Crystal, Space group, System, Method, Remark, "Binding energy to the dislocation (positive = attractive) for a mid-gap Fermi level, charge state 0 at the core and -2 in the bulk [eV]"
cubic GaAs (gallium arsenide), "F-43m, No. 216", "Cu substituting for Ga at the Ga-core 60° perfect dislocation, Burgers vector 1/2⟨110⟩, line along ⟨110⟩, glide plane (111), core structure: glide set, with a 5/7 ring and a single period, one defect per 16.0 Å of line", dielectric-dependent r2SCAN hybrid on r2SCAN geometries, the same calculation in r2SCAN missed its lab check in Si, 0.66